Computed values

When the (31-1) surface plane of Ta4Mn5CoAl2 (#12) is calculated with r²SCAN, the surface energy is 2.59 J/m2.

When the (110) surface plane of potassium hexafluoroniobate(V) (#225) is calculated with r²SCAN, the surface energy is 0.15 J/m2.

When the (001) surface plane of Ag2BiIO6 (#12) is calculated with r²SCAN+rVV10, the surface energy is 0.87 J/m2.

We ran r²SCAN on the (112) surface of Pd8AuAl2 (C2/m) and found that its surface energy is 1.46 J/m2.